With r2SCAN, we obtain for O7Rb2Tl2V2 (P-3m1, no. 164) a density of 5.41 g/cm³, an energy above competing phases of -27 meV/atom and a cohesive energy of 4.86 eV/atom. Calculations on Ba17CdCr12S36 (P1, no. 1) with r2SCAN yield a density of 4.46 g/cm³, an energy above competing phases of 44 meV/atom and a cohesive energy of 4.52 eV/atom.